| Compound | Method | Remark | log10 rate constant (cm3 molecule-1 s-1, 100 °C, high-P limit) | log10 rate constant (cm3 molecule-1 s-1, 200 °C, high-P limit) | log10 rate constant (cm3 molecule-1 s-1, 300 °C, high-P limit) | log10 rate constant (cm3 molecule-1 s-1, 400 °C, high-P limit) |
|---|---|---|---|---|---|---|
| bimolecular gas-phase addition step NH3 + WOF4 → W(NH2)(OH)F4 | transition-state theory with Eckart tunneling on PW6B95-D3(BJ)//ωB97X-D3(BJ) (ωB97X-V for some structures) | not checked against measurements; may be far slower at low pressure | -28.5 | -25.2 | -23.1 | -21.6 |
| gas-phase conversion of MoO2Br2 to MoO2(SiH3)Br via silylation by SiH4 with release of HBr | transition-state theory with Eckart tunneling on PW6B95-D3(BJ)//ωB97X-D3(BJ) | not checked against measurements | -35.2 | -30.4 | -27.2 | -24.9 |